Simulation summary

A surface Zn atom (bonded to 3 O, and to Cl of the adsorbate; 1.5 Å below the adsorbate-free surface's top heavy atom) beside reacted Cl2 (split into Cl (on Zn) and Cl (on O and Zn)) on clean surface of InGaZnO4 in the amorphous phase (surface coverage 0.86 nm⁻²) was studied in r2SCAN+rVV10 (remark: one small patch, and a learned potential made the glass; other products may be lower), where its shortest bond length Zn-O equals 1.88 Å, its longest bond length Zn-O equals 2.14 Å and its bond length Zn-Cl (to the adsorbate) equals 2.27 Å.
Within rev-vdW-DF2//r2SCAN+rVV10, NH3 adsorbed on chlorinated α-Al2O3(0001), with 5.1 terminal Cl and 5.1 bridging OH per nm² (0.73 intact molecules per nm²) (remark: not checked against measurements; at best metastable, as a reacted form is lower in r2SCAN+rVV10) is found to have an adsorption energy (negative if bound) of -0.93 eV.